PrNaO2 (space group No. 141); HSE; calculated band gap: 2.91 eV